Computed values

crystal & space group & theory & result \\
\hline
CdZr4(PO4)6 & R-3 & r²SCAN & phonon cut-off frequency ν$_{max}$ 1266 1/cm; highest Γ-point LO phonon wavenumber 1266 1/cm; mean vibrational frequency 485 1/cm; equivalent Debye temperature for the first phonon frequency moment 930 K; largest gap in the phonon spectrum 282 1/cm; phonon zero-point energy E$_{ZP}$ 90.2 meV atom⁻¹ \\
BaMg$_3$(CO$_3$)$_4$ & R32, No. 155 & r²SCAN & phonon cut-off frequency ν$_{max}$ 1631 1/cm; highest Γ-point LO phonon wavenumber 1631 1/cm; mean vibrational frequency 566 1/cm; equivalent Debye temperature for the first phonon frequency moment 1087 K; largest gap in the phonon spectrum 254 1/cm; phonon zero-point energy E$_{ZP}$ 105.3 meV atom⁻¹ \\
La-Au compound LaAu & Cmcm, No. 63 & r²SCAN & phonon cut-off frequency ν$_{max}$ 123 1/cm; mean vibrational frequency 79 1/cm; equivalent Debye temperature for the first phonon frequency moment 151 K; largest gap in the phonon spectrum 0 1/cm; phonon zero-point energy E$_{ZP}$ 14.6 meV atom⁻¹; heat capacity per unit mass at constant volume and 298 K 0.147 J/g·K \\
Heusler Co$_2$VSi & - & r²SCAN & phonon cut-off frequency ν$_{max}$ 389 1/cm; mean vibrational frequency 245 1/cm; equivalent Debye temperature for the first phonon frequency moment 470 K; largest gap in the phonon spectrum 15 1/cm; phonon zero-point energy E$_{ZP}$ 45.5 meV atom⁻¹; heat capacity per unit mass at constant volume and 298 K 0.448 J/g·K \\